## PdPbS4 (C2/m, monoclinic), cell parameters taken from PdSnS4
HSE06+D3(BJ) results
calculated smallest direct gap: 1.367 eV

## N (Immm, orthorhombic), under 3 GPa pressure
DFT (LDA) results
volume: 13.4 Å³/atom

## ZrMoV4 (F-43m, cubic)
hybrid DFT (HSE06) results
density of states within about 0.2 eV of the Fermi level: 1.071 states/eV per atom
elastic constant C11: 160.1 GPa
elastic constant C12: 218.3 GPa
elastic constant C44: 23.44 GPa

## In4AlP3Sb2 (Imm2)
DFT (r2SCAN) results
lowest optical phonon at the zone centre (negative if imaginary): 35.09 cm⁻¹